Computed values

At the r²SCAN level, Mg3NiO4 (Pm-3m) shows a formation energy of -2.56 eV per atom.

According to HSE, Er<sub>2</sub>InH<sub>2</sub> (I4/mmm) has a formation energy of -0.73 eV per atom.

According to r²SCAN, TmIr3B2 (P6/mmm) has a formation energy of -0.77 eV per atom.

At the r²SCAN+D4 level, Hf<sub>3</sub>Se<sub>2</sub> (I4/mmm) shows a formation energy of -1.08 eV per atom.

At the r²SCAN level, Zr<sub>2</sub>Ni<sub>3</sub>P<sub>3</sub> (Pnma) shows a formation energy of -1.14 eV per atom.

At the r²SCAN+rVV10 level, Bi<sub>3</sub>AlS<sub>6</sub> (P2<sub>1</sub>/m) shows a formation energy of -0.62 eV per atom.

At the r²SCAN level, Ca<sub>2</sub>Hf<sub>7</sub>O<sub>16</sub> (R-3) shows a formation energy of -3.74 eV per atom.

According to HSE, pseudowollastonite-type BaGeO<sub>3</sub> (C2/c) has a formation energy of -2.38 eV per atom.

According to GGA-PBEsol, CrB-type LaGa has a formation energy of -0.59 eV per atom.

According to r²SCAN+rVV10, CsSn<sub>2</sub>Bi<sub>2</sub> (I4/mmm) has a formation energy of -0.19 eV per atom.

According to r²SCAN, ZnAlSbTe (R3m) has a formation energy of -0.41 eV per atom.

At the r²SCAN level, Ti<sub>3</sub>Ni<sub>4</sub>Al<sub>2</sub> (I4/mmm) shows a formation energy of -0.47 eV per atom.

At the r²SCAN level, Y2Os5P2 (P4/mmm) shows a formation energy of -0.30 eV per atom.

At the r²SCAN level, SrCaZn (Pnma) shows a formation energy of -0.15 eV per atom.

According to HSE, Zn2GeO4 (R-3) has a formation energy of -1.67 eV per atom.

At the r²SCAN level, La2Pd2Al (C2/c) shows a formation energy of -0.82 eV per atom.